Calculated properties

At the rSCAN level, Ga1 Ge2 Sb1 Te5 in No. 156 (at 4 gigapascals) shows a density of states within about 0.2 eV of the Fermi level of 0.242 states/eV per atom.
At the PBE level, RuPtNi2Si4 in Pm (+1.5% uniaxial strain along [100]) shows a density of states within about 0.2 eV of the Fermi level of 0.320 states/eV per atom, an energy relative to the unstrained cell of 1.359 meV/atom and a uniaxial stress, positive in tension of 2.610 GPa.
According to LDA, Ge1 Ir4 Si3 in No. 146 (remark: doubtful) has a density of states within about 0.2 eV of the Fermi level of 0.097 states/eV per atom.
According to PBE, As2 Ga1 In1 in No. 166 (biaxially strained by +1.6% in the (0001) plane, cell otherwise fixed) has a density of states within about 0.2 eV of the Fermi level of 0.590 states/eV per atom, a mean Fermi velocity of 7.381 10⁵ m/s, an energy relative to the unstrained cell of 4.386 meV/atom and a mean in-plane stress, positive in tension of 2.083 GPa.
According to PBEsol, Co1 Ni1 Pt2 Si4 in No. 6 ((001) plane strained biaxially by +1.5%) has a density of states within about 0.2 eV of the Fermi level of 0.275 states/eV per atom, an energy relative to the unstrained cell of 6.099 meV/atom and a mean in-plane stress, positive in tension of 4.733 GPa.
At the r2SCAN level, Fe3PdN in Pm-3m shows a density of states within about 0.2 eV of the Fermi level of 0.644 states/eV per atom, a spin polarisation near the Fermi level of -79.88 % and a largest spin moment on one atom of 2.888 μB.
According to LDA, Cl1 In2 P1 in No. 166 has a density of states within about 0.2 eV of the Fermi level of 0.385 states/eV per atom.
According to LAK, Lu1 Ni4 Sn1 in No. 216 ((001) plane strained biaxially by +1%) has a density of states within about 0.2 eV of the Fermi level of 0.763 states/eV per atom.
At the PBE level, Ta2VN3 in P-62m (remark: doubtful) shows a density of states within about 0.2 eV of the Fermi level of 0.210 states/eV per atom.
According to rev-vdW-DF2, S4 Sn2 W1 Zr1 in No. 187 (biaxially strained by +2.25% in the (0001) plane, cell otherwise fixed) has a density of states within about 0.2 eV of the Fermi level of 0.360 states/eV per atom, an energy relative to the unstrained cell of 11.76 meV/atom and a mean in-plane stress, positive in tension of 3.770 GPa.
According to LDA, Bi1 Fe1 Te2 Zr2 in No. 115 ((001) plane strained biaxially by +3%) has a density of states within about 0.2 eV of the Fermi level of 0.871 states/eV per atom, a spin polarisation near the Fermi level of -30.28 % and a largest spin moment on one atom of 2.269 μB.
At the LDA level, Ni1 Pt1 Ru2 in No. 156 (remark: doubtful: the k-mesh, or the interpolation on it, may be too coarse) shows a density of states within about 0.2 eV of the Fermi level of 1.275 states/eV per atom.